Simulation summary

- hexagonal ScPt2Ga (space group P63/mmc): PET-OMat-S (machine-learned potential) wavenumber of the lowest-lying optical phonon at the Brillouin zone centre (negative if imaginary) 54.56 cm-1
- orthorhombic Si4C3Ge (space group Pmm2), under biaxial strain of -1% in the (001) plane: r²SCAN+SOC density of states N(E) averaged over approximately E_F ± 0.2 eV 0.100 states/eV per atom, average in-plane stress (σ_xx + σ_yy)/2 (tensile > 0) -3.283 GPa
- monoclinic Ru2Co2Ni (space group P2/m), under biaxial strain of -3% in the (001) plane: DFT (LDA) magnetization M 0.67 Bohr magnetons per atom
- Cs2TeCl4I2 (space group I4/mmm), at 3 GPa: TM calculated direct gap E_g,dir 1.792 eV
- Mn3Si (space group P63/mmc): DFT (r2SCAN) (remark: not the ground state; doubtful) formation energy from the elements -0.17 eV per atom [experimental value: Mn3Si (cubic, Fm-3m): formation enthalpy -110.5 kJ/mol (298 K)]
- RhNiSi4 (space group R-3m): DFT (r2SCAN) density of states N(E) averaged over approximately E_F ± 0.2 eV 0.167 states/eV per atom, G_Hill 49.74 GPa, Hill Young's modulus E_H 136.1 GPa, elastic constant C11 243.7 GPa, elastic constant C12 131.7 GPa, elastic constant C13 130.3 GPa
- rhombohedral Al7NAs6 (space group R3): DFT (PBEsol) polycrystalline shear wave velocity 3.393 km/s, θ_D^el 411.7 K
- InAlN2 (space group P3m1): ωB97X calculated direct gap E_g,dir 6.984 eV [experimental value: Al0.5In0.5N (alloy, wurtzite, P63mc): optical gap 2.56 eV (film, sputtered on sapphire, degenerate n-type 10^20-10^21 cm-3, Burstein-Moss shifted)]